W$_{2}$CoAg (space group Pmm2) (at 4 gigapascals) was studied in PBEsol+DMFT, where its highest long-lived on-site d-electron moment in the paramagnetic (PM) phase equals 0.243 μ_B, its largest instantaneous d-shell magnetic moment equals 1.508 μ_B and its quasiparticle mass enhancement factor m*/m$_{b}$ equals 1.209. Cd2Pb3Sn3S8 (space group Pmm2) (+0.5% uniaxial strain along [100]) was studied in r2SCAN0, where its theoretical minimum direct energy gap equals 0.880 eV. C$_{2}$H$_{6}$Se$_{6}$ (space group P2$_{1}$/c) ([010] axis strained uniaxially by -1.5%) was studied in HSE06+D3, where its longest center-to-vertex distance in the C coordination polyhedron equals 1.463 Å and its average transverse strain equals 0.600 %. Within r2SCAN+SOC, W$_{2}$CrMn (space group Fm-3m) (with the lattice vectors of Nb$_{2}$CrMn) is found to have a theoretical band gap of 0.0 eV. Fe$_{2}$Co$_{3}$Ga (space group Cmmm) was studied in DFT-PBEsol, where its atomic volume equals 11 Å³/atom. Within SevenNet-0 (machine-learned potential), Fe$_{2}$PtPdNi$_{4}$ (space group P4/mmm) is found to have a B$_{0}$ of 130 GPa. Within DFT-HSE06, ordered MgSn$_{0.5}$Si$_{0.5}$N$_{2}$ (space group I-4) is found to have a ΔE vs. I-42m order of -26.65 meV/atom. SbTeSe$_{4}$ (space group C2) was studied in r2SCAN+D3(BJ), where its formation energy equals -0.1 eV atom⁻¹. Within DFT-PBEsol, C15 YbPt$_{2}$ (remark: doubtful: two programs disagree under PBEsol) is found to have a formation energy of -1.1 eV atom⁻¹. Na$_{6}$AsPS$_{8}$ (space group Pm) ([001] axis strained uniaxially by +2%) was studied in vdW-DF-cx (remark: doubtful), where its average electron effective mass equals 1.87 m_0. Within DFT-HSE06, ScAgZnAl (space group F-43m) is found to have a theoretical band gap of 0.0 eV. RuSb (space group Pnma) (+2.4% isotropic strain within the (010) plane) was studied in DFT-PBEsol, where its theoretical band gap equals 0.0 eV. When unstrained RuSb (Pnma) is measured, the band gap is 0 eV (a metal, no gap). TlScF6 (space group R-3) was studied in DFT-r2SCAN, where its formation energy equals -3.1 eV atom⁻¹. Within SevenNet-l3i5 (machine-learned potential), CsBrF$_{2}$ (space group R-3m) (remark: doubtful: it relaxed to a cell whose proportions differ from the given one's by over 8%) is found to have a formation energy of -1.8 eV atom⁻¹. Within DFT-PBEsol, MgCdZn4Se6 (space group P3m1) (remark: without LO-TO splitting) is found to have a highest-frequency Γ mode without LO–TO splitting of 319 1/cm. ScAl3N4 (space group R3m) was studied in AK13, where its average electron effective mass equals 1.88 m_0. RhGe2 (space group Fm-3m) was studied in vdW-DF3-opt2, where its atomic volume equals 17 Å³/atom. FeCo$_{8}$ (space group I4/mmm) ([100] axis strained uniaxially by -0.8%) was studied in DFT-PBEsol, where its c lattice constant equals 3.484 Å, its volumetric mass density equals 9.309 g cm⁻³, its average distance from each atom to its closest neighbor equals 2.422 Å, its smallest first-neighbour distance of cobalt equals 2.407 Å, its longest center-to-vertex distance in the Co coordination polyhedron equals 2.496 Å and its average transverse strain equals 0.235 %. Within DFT-HSE06, chalcopyrite zinc silicon phosphide (+1.6% isotropic strain within the (001) plane) is found to have an average electron effective mass of 0.35 m_0. As measured, unstrained ZnSiP2 (I-42d) has an electron mass of 0.11 m_e (300 K, Hall effect). Within DFT-r2SCAN, Hf$_{3}$Zr$_{2}$CrN$_{6}$ (space group P2/m) ([100] axis strained uniaxially by +1%) is found to have a DOS within ~0.4 eV of E$_{F}$ of 0.308 states/eV per atom, a spin polarization around the Fermi energy of -2.11 % and a maximum site-projected spin moment of 2.458 μ_B. Within DFT-HSE06, VNi$_{2}$Si$_{2}$ (space group I4/mmm) is found to have a theoretical band gap of 0.0 eV. Within PET-OMAD-S (machine-learned potential), Ta$_{2}$W$_{3}$Pb (space group Cmmm) (remark: without LO-TO splitting) is found to have a highest-frequency Γ mode without LO–TO splitting of 198 1/cm. Within SevenNet-l3i5+D3(BJ) (machine-learned potential), CCl$_{2}$OS (space group P2$_{1}$/c) (remark: doubtful: it relaxed to a cell whose proportions differ from the given one's by over 8%) is found to have an isotropic shear modulus μ (Hill approximation) of 3.14 GPa, a Young's modulus (Voigt–Reuss–Hill average) of 7.97 GPa and a ν$_{VRH}$ of 0.268. Within DFT-PBE, Hf$_{8}$TiFe$_{11}$ (space group I4/m) is found to have a formation energy of -0.3 eV atom⁻¹. Within DFT-r2SCAN, Cr$_{2}$Mn (space group C2/m) is found to have an atomic volume of 11 Å³/atom. Co$_{3}$Zn$_{2}$B$_{2}$ (space group Cmmm) (nonmagnetic calculation) was studied in HISS (remark: doubtful: the average over energy may be far from the value at the Fermi level itself, and can even change the other way), where its DOS within ~0.4 eV of E$_{F}$ equals 0.249 states/eV per atom. tetragonal CHN (at 1.5 gigapascals) was studied in HSE06+D3, where its lattice parameter a equals 4.108 Å, its c lattice constant equals 4.203 Å, its volumetric mass density equals 1.265 g cm⁻³, its average distance from each atom to its closest neighbor equals 1.105 Å, its smallest first-neighbour distance of carbon equals 1.083 Å and its longest center-to-vertex distance in the C coordination polyhedron equals 1.149 Å. Measurements on CHN (phase I (tetragonal, high-temperature), I4mm) at ambient pressure find a = 4.63, c = 4.34 Å (diffraction). Ir$_{2}$B$_{3}$ (space group P6$_{3}$/mmc) was studied in DFT (LDA), where its atomic volume equals 10 Å³/atom. Within DFT (LDA), Sr$_{2}$CoAsO$_{6}$ (space group I4/m) (remark: not the ground state; doubtful: it includes the strain energy of another functional's geometry) is found to have a formation energy of -2.3 eV atom⁻¹. Within rVV10, fluorite-type magnesium hydride is found to have a B$_{0}$ of 60 GPa. When MgH2 (distorted CaF2 type) is measured, the bulk modulus is 47.4 GPa. ScCrIr6 (space group P4/mmm) was studied in DFT-HSE06 (remark: doubtful: it includes the strain energy of another functional's geometry), where its formation energy equals -0.3 eV atom⁻¹. Y$_{3}$Co$_{2}$Sn$_{3}$ (space group C2/m) (-2.25% isotropic strain within the (001) plane) was studied in DFT-r2SCAN, where its lattice parameter a equals 16.11 Å, its lattice parameter b equals 4.257 Å, its c lattice constant equals 5.122 Å, its volumetric mass density equals 7.104 g cm⁻³, its average distance from each atom to its closest neighbor equals 2.707 Å and its smallest first-neighbour distance of tin equals 2.472 Å.